When BeO2 [Pa-3] is calculated with r2SCAN+D3(BJ)-ATM, the lowest optical phonon at the zone centre (negative if imaginary) is 361.1 cm⁻¹, the mean electronic relative permittivity is 3.522, the long-wavelength refractive index (mean over directions) is 1.877 and the birefringence (extraordinary less ordinary index) is 0.000.